Computed values

At the optB88-vdW level, orthorhombic palladium monosilicide shows a density of states within about 0.2 eV of the Fermi level of 0.287 states/eV per atom.
According to DFT-LDA, a 2D sheet of MnPtS₄ (P2/m, no. 10) (1L) has a net moment of 0.5 μB/atom.
At the GGA-PBE level, a nitrogen atom occupying an oxygen lattice site (site 4 of 4) in RbKNb₂O₆ (Amm2, no. 38) (16.7% N-doped) shows a net spin moment of the cell of 0.915 μB and a largest spin moment on one atom of 0.591 μB.
At the DFT-LDA level, a Ga₂Al₃P₂As₃(010) slab (Cm, no. 8) (7.9-Å-thick slab) (remark: doubtful: it includes the strain energy of another functional's geometry) shows a surface energy of 0.9 J/m2.
According to r²SCAN, CoNiSi₄ (P4/mmm, no. 123) has a lattice constant a of 3.772 Å and a lattice constant c of 5.326 Å.
According to r²SCAN, neutral gallium on the antimony site (next to 3 Al and 1 Ga) in ordered Ga₀.₅Al₀.₅Sb (R3m, no. 160) (supercell of 28 atoms) has a computed widest gap near the Fermi level of 0.263 eV and a computed gap between filled and empty levels of 0.000 eV.
At the r²SCAN+SOC level, VWCo₂Si₂ (Pmc2₁, no. 26) shows a density of states within about 0.4 eV of the Fermi level of 0.604 states/eV per atom.
According to GGA-PBE, cadmium germanium nitride (R3m, no. 160) has a volume of 14 Å³/atom.
According to r²SCAN+D3(BJ)-ATM, a neutral cadmium-site vacancy (site 1 of 2) in Cd₂Zn₂S₃Se (P3m1, no. 156) (relative to the pure elements, supercell of 32 atoms) (remark: doubtful: it includes the strain energy of another functional's geometry) has a defect formation energy of 4.3 eV.
According to rev-vdW-DF2, ordered InP₀.₅As₀.₅ (R3m, no. 160) has a computed band gap of 0.0 eV.
At the GGA-PBEsol level, AlInGaPSb₂ (C222₁, no. 20) shows a shear modulus (Hill average) of 30.45 GPa, a Young's modulus (Hill average) of 77.53 GPa, a highest zone-centre vibration of the computed cell of 376.9 cm⁻¹, an energy of mixing from In2GaPSb2 and Al2GaPSb2 in the I-4m2 structure of -3.020 meV/atom, a Poisson's ratio (Hill average) of 0.273 and a Vickers hardness (empirical estimate) of 4.598 GPa.
At the GGA-PBEsol level, an ordered Ga₀.₂Al₀.₈As(100) slab (Imm2, no. 44) (8.0-Å-thick slab) shows a surface energy of 0.8 J/m2.
At the HSE06@PBE level, cesium aluminum bromide (Pnma, no. 62) shows a computed band gap of 5.4 eV.
According to HSE06@PBE, a Ge₂N₂O(010) slab (Cmc2₁, no. 36) (8.8-Å-thick slab) has an ionization energy of 7.5 eV.
At the BLYP level, a germanium atom occupying an aluminum lattice site in Pt₂CuAl (P4/mmm, no. 123) (on 1 of 8 sublattice sites) (remark: doubtful: it includes the strain energy of another functional's geometry) shows a substitution energy of 2.3 eV.
At the GGA-PBEsol level, ordered RbCl₀.₅I₀.₅ (P4/mmm, no. 123) shows an energy of formation of -1.8 eV/atom.